Relaxed structures from a DFT study of a free-standing (101) film of 8 cation layers cut from polar orthorhombic (Pca21) HfO2; polar axis c, with 3 H2O taken up on each face and 1 × (H⁺ taken off on the positive face and H⁺ added on the negative face) per 36 Å² cell

They can include metastable forms, forms that only their symmetry keeps from distorting, and reference structures, such as a clean host or a free molecule. Many lattices were held, and may come from another functional. Learned potentials proposed many of the starting structures, and made any amorphous part.

A film (12 H, 16 Hf and 38 O atoms), relaxed in r2SCAN+rVV10:
66
Lattice="5.0147 0 0 0 7.2581 0 0 0 33.3" pbc="T T F"
H 2.389 4.183 6.986
H 0.711 0.892 7.355
H 0.286 5.928 7.736
O 2.726 3.795 7.798
H 4.32 4.676 7.829
O 0.26 4.928 7.758
O 0.599 0.252 8.06
H 4.153 2.971 8.864
Hf 1.551 4.095 9.454
O 4.718 3.082 9.648
O 2.736 5.837 9.627
O 2.347 2.043 9.754
Hf 1.462 0.176 9.883
O 0.371 5.756 10.442
Hf 3.664 2.191 11.345
O 0.353 1.072 11.441
O 2.323 3.943 11.391
Hf 3.712 5.574 11.529
O 2.764 0.204 11.593
O 4.669 3.839 12.297
Hf 1.344 0.313 13.178
O 2.71 2.081 13.225
O 2.313 5.576 13.334
O 4.673 6.468 13.274
Hf 1.351 3.714 13.382
O 0.37 1.963 14.125
O 2.314 0.184 15.045
Hf 3.682 5.692 14.956
O 0.375 4.597 15.085
Hf 3.68 1.824 15.202
O 2.725 3.702 15.151
O 4.657 0.082 15.944
Hf 1.355 3.819 16.779
O 4.657 2.72 16.892
O 2.721 5.558 16.853
O 2.298 1.828 16.963
Hf 1.355 7.193 17.02
O 0.375 5.46 17.759
Hf 3.681 1.943 18.581
O 0.36 0.82 18.72
O 2.318 3.691 18.674
Hf 3.683 5.319 18.832
O 2.73 7.204 18.762
O 4.659 3.574 19.572
Hf 1.347 0.059 20.402
O 2.658 1.786 20.433
O 2.232 5.382 20.544
O 4.631 6.192 20.574
Hf 1.38 3.445 20.655
O 0.351 1.706 21.422
O 2.848 3.521 22.203
Hf 3.562 5.475 22.208
O 2.367 7.238 22.319
Hf 3.635 1.621 22.4
O 0.393 4.421 22.359
H 0.642 7.092 23.12
H 0.655 4.014 23.192
O 4.689 7.083 23.254
O 3.765 2.34 24.314
O 3.21 4.923 24.343
H 3.376 3.936 24.474
H 4.59 7.033 24.875
H 3.991 1.763 25.052
H 3.589 5.446 25.08
O 4.33 6.917 25.833
H 0.139 6.797 26.314

A film (12 H, 16 Hf and 38 O atoms), relaxed in r2SCAN+rVV10:
66
Lattice="5.0147 0 0 0 7.2581 0 0 0 31.8" pbc="T T F"
H 1.7 5.019 6.983
H 1.98 0.778 7.061
O 1.291 4.33 7.511
O 2.275 0.1 7.677
H 3.786 0.546 8.062
O 4.645 0.908 8.468
H 4.484 1.885 8.655
H 3.338 5.659 8.671
Hf 1.269 3.971 9.434
O 2.763 5.672 9.443
Hf 1.4 0.19 9.57
O 2.138 2.097 9.577
O 4.47 3.247 9.575
O 0.341 5.796 10.222
Hf 3.615 2.212 11.117
O 2.68 0.159 11.272
O 0.307 1.114 11.281
O 2.272 3.964 11.308
Hf 3.711 5.533 11.434
O 4.639 3.858 12.202
Hf 1.33 0.329 12.952
O 2.714 2.035 13.037
O 4.643 6.489 13.094
Hf 1.35 3.697 13.245
O 2.296 5.602 13.166
O 0.376 1.958 13.976
Hf 3.663 5.7 14.796
O 2.287 0.181 14.869
O 0.371 4.623 14.928
Hf 3.664 1.809 15.023
O 2.716 3.697 14.971
O 4.63 0.082 15.785
Hf 1.338 3.815 16.614
O 4.639 2.726 16.719
O 2.71 5.551 16.682
O 2.286 1.827 16.784
Hf 1.342 7.194 16.842
O 0.369 5.461 17.596
Hf 3.669 1.942 18.406
O 0.354 0.831 18.546
O 2.307 3.681 18.502
O 2.719 7.204 18.585
Hf 3.667 5.311 18.654
O 4.653 3.572 19.406
Hf 1.336 0.05 20.227
O 2.65 1.785 20.27
O 2.236 5.37 20.361
O 4.621 6.199 20.381
Hf 1.364 3.449 20.505
O 0.344 1.704 21.269
Hf 3.585 5.476 22.017
O 2.863 3.516 22.071
O 2.344 7.214 22.12
Hf 3.6 1.585 22.2
O 0.407 4.442 22.173
H 0.673 4.054 23.04
H 0.581 7.089 23.026
O 4.626 7.087 23.093
O 3.424 2.126 24.228
O 3.406 4.985 24.227
H 3.374 4.017 24.378
H 1.71 2.771 24.519
H 0.14 2.714 24.594
O 0.904 3.319 24.607
H 4.169 5.334 24.703
H 3.55 1.374 24.817
